{"formula": "monoclinic Ta₂PtSe₄S₂", "sg": "#12", "xc": "r2SCAN+rVV10", "band centre from the Fermi level (filled shells, S 3p) [eV]": -3.81}
{"formula": "trigonal EuMgCdAs₂", "sg": "#156", "xc": "DFT-r2SCAN", "band centre from the Fermi level (filled shells, As 4s) [eV]": -11.62, "electrons per atom (filled shells, As 4p)": 4.5, "band centre from the Fermi level (filled shells, As 4p) [eV]": -3.33}